Simulation summary

Formula & Space group & Method & Remark & Maximum zone-center phonon frequency (no LO-TO splitting) [cm⁻¹] \\
\hline
La2 Rh1 Sn4 & Amm2 & PBEsol & without LO-TO splitting & 229 \\
C5 Ta3 W2 & Immm & PBEsol & without LO-TO splitting & 673 \\
Pt5NiGeSi2 & I-4m2 & PBEsol & without LO-TO splitting & 407 \\
Y2Pt6P & R-3m & PBEsol & without LO-TO splitting & 420 \\
C1 Hf5 N4 & I4/mmm & PET-OMAD-S (machine-learned potential) & without LO-TO splitting & 602 \\
Au1 In4 Pd1 & P4/mmm & PBEsol & without LO-TO splitting & 168 \\
ordered Zr$_{2}$Ge$_{0.5}$Si$_{0.5}$ & P4/mcc & PET-OMat-S (machine-learned potential) & without LO-TO splitting & 327 \\
Mo1 Ta2 & P$\bar{3}$m1 & PBEsol & without LO-TO splitting & 216 \\
Co2 In1 Ti2 & P4/mbm & PBEsol & without LO-TO splitting & 285 \\
ordered Hg$_{0.4}$Zn$_{0.6}$Se$_{0.8}$Te$_{0.2}$ & Imm2 & Stillinger-Weber (force field) & without LO-TO splitting & 323 \\
In2 Ni3 & P6$_{3}$/mmc & MACE-MPA-0 (machine-learned potential) & without LO-TO splitting & 224 \\
ordered PbS$_{0.5}$Se$_{0.25}$Te$_{0.25}$ & R$\bar{3}$m & PBEsol & without LO-TO splitting & 216 \\
Au6 Ba1 Ge1 & R$\bar{3}$m & PBEsol & without LO-TO splitting & 228 \\
CaMgLa2 & P4mm & MACE-MPA-0 (machine-learned potential) & without LO-TO splitting & 183 \\
Au2 Ba1 Ga2 & I4/mmm & PET-OMat-S (machine-learned potential) & without LO-TO splitting & 148 \\
Au4 Sn1 Y1 & P4/mmm & PET-OMat-S (machine-learned potential) & without LO-TO splitting & 166 \\
Co2 Ni8 Pt1 & C2/m & PBEsol & without LO-TO splitting & 278 \\
Cl1 K2 N2 & C2/m & PET-MAD-S 1.6 (machine-learned potential) & without LO-TO splitting & 1949 \\
ordered Mg$_{0.4}$Hg$_{0.2}$Zn$_{0.4}$Se & I$\bar{4}$m2 & PBEsol & without LO-TO splitting & 328 \\
Ga2 Y1 Zn2 & P4/nmm & PBEsol & without LO-TO splitting & 267 \\
ordered Hg$_{0.5}$Zn$_{0.5}$Se$_{0.25}$Te$_{0.75}$ & P3m1 & PBEsol & without LO-TO splitting & 187 \\
Ag5 Bi1 Mg4 & P4/mmm & PBEsol & without LO-TO splitting & 258 \\
As1 La2 Pd2 Si1 & P$\bar{6}$m2 & PET-OMAD-S (machine-learned potential) & without LO-TO splitting & 267 \\
ordered Hg$_{0.25}$Zn$_{0.75}$S$_{0.75}$Te$_{0.25}$ & P3m1 & Stillinger-Weber (force field) & without LO-TO splitting & 443 \\
CuGe2As3 & Cc & PET-OMAD-S (machine-learned potential) & without LO-TO splitting & 271 \\
Ni2 Pd3 & C2/c & PBEsol & without LO-TO splitting & 263 \\
Mg1 O4 Ru1 & P2$_{1}$/c & SevenNet-l3i5 (machine-learned potential) & without LO-TO splitting & 713 \\
Al1 Ba1 Cu2 & P6$_{3}$/mmc & PBEsol & without LO-TO splitting & 322 \\
Ir5 Sc4 Y1 & P4/mmm & SevenNet-l3i5 (machine-learned potential) & without LO-TO splitting & 308 \\
Al2 Au3 & Pnma & PET-OMat-S (machine-learned potential) & without LO-TO splitting & 310 \\
Ti4Ru5Sn & P4/mmm & PET-OMat-S (machine-learned potential) & without LO-TO splitting & 363 \\
F8 Si1 Sr2 & C2/m & PBEsol & without LO-TO splitting & 796 \\